| formula | space group | system | functional | net spin magnetisation per cell [μB] | largest local spin magnetic moment μ_spin [μB] |
|---|---|---|---|---|---|
| rhombohedral VMgI4 | R-3m, no. 166 | scandium dopant on a magnesium site, 1 out of 4 | rVV10 | 13 | 2.792 |